First-principles data

According to rev-vdW-DF2, an adsorbed O atom on the Si-terminated HfSi(210) surface (b < c < a) has a shortest O–Si bond length between adsorbate and surface of 1.75 Å and a shortest O–Hf bond length between adsorbate and surface of 2.14 Å.